Computed values

[PBE+D3(BJ)] Ge₃Si₃N₈ (space group #6): hole conductivity effective mass (directional harmonic mean) = 1.273 m₀
[PBE] rock-salt AgCl: hole conductivity effective mass (directional harmonic mean) = 0.739 m₀
[PBE+D3] SnGeSi₄N₈ (space group #6), +1.2% [100] uniaxial strain: hole conductivity effective mass (directional harmonic mean) = 1.335 m₀
[LDA] MgZn₃SSe₃ (space group #6), +1% (001) biaxial strain: hole conductivity effective mass (directional harmonic mean) = 0.301 m₀, E_strain = 0.933 meV atom⁻¹, mean in-plane normal stress in the tension-positive convention = 0.720 GPa
[LAK] Hf₃SnS₃Se₅ (space group #156): hole conductivity effective mass (directional harmonic mean) = 0.758 m₀
[PBEsol] perovskite KZnF₃ (space group #221), +2% [001] uniaxial strain (remark: doubtful): hole conductivity effective mass (directional harmonic mean) = 1.089 m₀
[PBEsol+D3] MgZnSiO4 (space group I212121), +4.5% shear strain between [010] and [100] (remark: doubtful): hole conductivity effective mass (directional harmonic mean) = 3.140 m₀
[PBE] HfZrO4 (space group Pc), -2.4% biaxial strain in the (001) plane: hole conductivity effective mass (directional harmonic mean) = 1.642 m₀, E_strain = 17.95 meV atom⁻¹, mean in-plane normal stress in the tension-positive convention = -9.995 GPa
[PBE] In₂YAlN₄ (space group #6): hole conductivity effective mass (directional harmonic mean) = 1.605 m₀
[GFN1-xTB (tight binding)] WMo₃S₃Se₅ (space group #156), (0001) plane strained biaxially by +2.4%, remaining dimensions unchanged: hole conductivity effective mass (directional harmonic mean) = 1.226 m₀, E_strain = 11.73 meV atom⁻¹, mean in-plane normal stress in the tension-positive convention = 3.968 GPa
[PBEsol] ZrSnS4, sheet (remark: doubtful: the gap is so narrow that the bands may be inverted): hole conductivity effective mass (directional harmonic mean) = 0.331 m₀
[rVV10] AlB5P6 (space group P-62m): hole conductivity effective mass (directional harmonic mean) = 0.687 m₀
[r²SCAN] ScSb₂FeO₆ (space group #160): hole conductivity effective mass (directional harmonic mean) = 1.267 m₀, max. atomic spin moment ms = 4.106 Bohr magnetons
[PBEsol] PbHgSe₂, two-dimensional crystal, biaxially strained in plane by -0.75%: hole conductivity effective mass (directional harmonic mean) = 0.103 m₀, E_strain = 0.942 meV atom⁻¹, average in-plane stress (tensile positive) = -0.480 N/m
[r²SCAN+SOC] GeF₄, two-dimensional crystal (remark: doubtful): hole conductivity effective mass (directional harmonic mean) = 6.526 m₀
[GFN1-xTB (tight binding)] HfTi3O8 (space group Cm), -3.6% biaxial strain in the (001) plane, other dimensions held (remark: doubtful): hole conductivity effective mass (directional harmonic mean) = 3.377 m₀
[PBE] Li₂S (space group #225), constrained to the Li₂Se lattice: hole conductivity effective mass (directional harmonic mean) = 0.788 m₀
[r²SCAN] Si₅Ge₇ (space group #8): hole conductivity effective mass (directional harmonic mean) = 0.156 m₀
[PBEsol] Pb₃Ti₂SiO₉ (space group #123), external pressure of 2.5 GPa: hole conductivity effective mass (directional harmonic mean) = 0.406 m₀
[PBE] HgSO4 (space group Pmn21), on the lattice of CdSO4 (remark: doubtful): hole conductivity effective mass (directional harmonic mean) = 1.370 m₀
[PBEsol] InBiF₄ (space group #65) (remark: doubtful): hole conductivity effective mass (directional harmonic mean) = 0.861 m₀
[PBEsol] ZrTi₃O₈ (space group #8): hole conductivity effective mass (directional harmonic mean) = 2.748 m₀
[PBE] In2GaAl3As6 (space group Cm): hole conductivity effective mass (directional harmonic mean) = 0.107 m₀
[PBE] B₄P₃N (space group #215): hole conductivity effective mass (directional harmonic mean) = 0.278 m₀, Voigt–Reuss–Hill shear modulus = 182.1 GPa, Hill-averaged Young's modulus = 412.2 GPa, stiffness matrix element C11 = 388.4 GPa, stiffness matrix element C12 = 85.47 GPa